Within r2SCAN+D4, InGaO3 (R3c, #161) (remark: doubtful: it includes the strain energy of another functional's geometry) is found to have a ΔH_mix relative to Ga2O3 (R-3c) and In2O3 (R-3c) of 24.07 meV per atom.
InGa3O6 (R3, #146) was studied in MACE-MPA-0+D3(BJ) (machine-learned potential), where its ΔH_mix relative to Ga2O3 (R-3c) and In2O3 (R-3c) equals 20.79 meV per atom.